First-principles data

DFT-LDA run on Cu2CoSnSe4 in Fmm2, -3% uniaxial strain along [001] finished: density of states within about 0.4 eV of the Fermi level = 0.551 states/eV per atom, largest spin moment on one atom = 1.697 μB
r²SCAN run on Ga4C in R-3m finished: density of states within about 0.4 eV of the Fermi level = 0.204 states/eV per atom
GGA-PBE run on HfZr2NbO8 in P-4m2, +1.5% biaxial strain in the (001) plane (remark: doubtful: the average over energy may be far from the value at the Fermi level itself, and can even change the other way) finished: density of states within about 0.4 eV of the Fermi level = 0.251 states/eV per atom
rev-vdW-DF2 run on Zr5AuSn3 in P6_3/mcm finished: density of states within about 0.4 eV of the Fermi level = 0.790 states/eV per atom
TPSS run on ZrTaTi6Si8 in Pmm2, at 12 GPa finished: density of states within about 0.4 eV of the Fermi level = 0.537 states/eV per atom
r²SCAN run on Ge5Sn in P2/m, +2.4% biaxial strain in the (001) plane finished: density of states within about 0.4 eV of the Fermi level = 0.055 states/eV per atom
optB88-vdW run on Ti12In2TlSn in P-6m2 finished: density of states within about 0.4 eV of the Fermi level = 1.204 states/eV per atom
r²SCAN run on TaAl5 in R-3c finished: density of states within about 0.4 eV of the Fermi level = 0.251 states/eV per atom
GGA-PBEsol run on FeNiO2 in C2/m, uniaxial strain ε = -1% along [010] (remark: doubtful: the average over energy may be far from the value at the Fermi level itself, and can even change the other way) finished: density of states within about 0.4 eV of the Fermi level = 0.716 states/eV per atom
GGA-PBEsol run on CaHf2W2S6 in P4/mmm, external pressure of 10 GPa finished: density of states within about 0.4 eV of the Fermi level = 0.376 states/eV per atom
revPBE run on LiCrF3 in P2_13 finished: density of states within about 0.4 eV of the Fermi level = 0.343 states/eV per atom, spin polarisation near the Fermi level = 100 %, largest spin moment on one atom = 3.752 μB
GGA-PBE run on CaLaAuSi3 in Amm2 (remark: doubtful) finished: density of states within about 0.4 eV of the Fermi level = 0.404 states/eV per atom
revPBE run on Pb6O in P-31c, under biaxial strain of -3% in the (0001) plane, other dimensions fixed finished: density of states within about 0.4 eV of the Fermi level = 0.431 states/eV per atom
DFT-LDA run on Hf3Zr3AlGe in R-3, keeping the Hf3Zr3AlSn lattice finished: density of states within about 0.4 eV of the Fermi level = 1.170 states/eV per atom
r²SCAN run on CuZn5O6 in P3m1 (remark: doubtful) finished: density of states within about 0.4 eV of the Fermi level = 0.188 states/eV per atom, spin polarisation near the Fermi level = -79.49 %, largest spin moment on one atom = 0.601 μB
r²SCAN run on MnFeNi2 in Pmmm finished: density of states within about 0.4 eV of the Fermi level = 0.570 states/eV per atom, largest spin moment on one atom = 3.467 μB
revPBE run on GaAl2H9 in P-3m1 (remark: doubtful) finished: density of states within about 0.4 eV of the Fermi level = 0.036 states/eV per atom
DFT-LDA run on Fe9CoPt2 in P2/m, shear strain of +3.6% between the [001] and [010] directions finished: density of states within about 0.4 eV of the Fermi level = 1.038 states/eV per atom, spin polarisation near the Fermi level = -31.15 %, largest spin moment on one atom = 2.611 μB
r²SCAN run on HfNb2N3 in P2/m, at 15 GPa finished: density of states within about 0.4 eV of the Fermi level = 0.369 states/eV per atom
GGA-PBEsol run on HfTi2Mo3N6 in P3m1, biaxially strained by -0.8% in the (0001) plane finished: density of states within about 0.4 eV of the Fermi level = 0.385 states/eV per atom, energy relative to the unstrained cell = 2.548 meV/atom, mean in-plane stress, positive in tension = -4.988 GPa
PW91 run on W2ReO9 in Cmmm (remark: doubtful) finished: density of states within about 0.4 eV of the Fermi level = 0.154 states/eV per atom
rev-vdW-DF2 run on WV3SeTe7 in Pm finished: density of states within about 0.4 eV of the Fermi level = 0.654 states/eV per atom
GGA-PBEsol run on C5Si7 in P3m1, shear strain of +5.4% between the [1-100] and [0001] directions finished: density of states within about 0.4 eV of the Fermi level = 0.182 states/eV per atom, energy relative to the unstrained cell = 9.724 meV/atom, shear stress = 4.882 GPa
r²SCAN run on La3RuAl2O9 in P4/mmm finished: density of states within about 0.4 eV of the Fermi level = 0.182 states/eV per atom
DFT-LDA run on Sn3Si3C4Ge2 in P3m1, uniaxial strain ε = -3% along [1-100] finished: density of states within about 0.4 eV of the Fermi level = 0.141 states/eV per atom
GGA-PBE run on TiTaCo8Cu2 in R3m, uniaxial strain ε = -3% along [0001] finished: density of states within about 0.4 eV of the Fermi level = 1.224 states/eV per atom, spin polarisation near the Fermi level = -46.86 %, largest spin moment on one atom = 1.060 μB
GGA-PBEsol run on VMo3Ge4Si4 in Imm2 finished: density of states within about 0.4 eV of the Fermi level = 0.301 states/eV per atom
GGA-PBEsol run on yavapaiite-type BaMoP2O8 (remark: doubtful) finished: density of states within about 0.4 eV of the Fermi level = 0.244 states/eV per atom, spin polarisation near the Fermi level = 99.19 %
GGA-PBE run on Al3B3N5P in Amm2 finished: density of states within about 0.4 eV of the Fermi level = 0.117 states/eV per atom
MS2 run on InGaBSb3 in Cm, +2% uniaxial strain along [010] finished: density of states within about 0.4 eV of the Fermi level = 0.092 states/eV per atom
PW91 run on Ti2AlN3 in C2/m finished: density of states within about 0.4 eV of the Fermi level = 0.276 states/eV per atom
r²SCAN run on ScTaNi2Ga2 in Pmc2_1, keeping the ScTaPt2Ga2 lattice finished: density of states within about 0.4 eV of the Fermi level = 0.734 states/eV per atom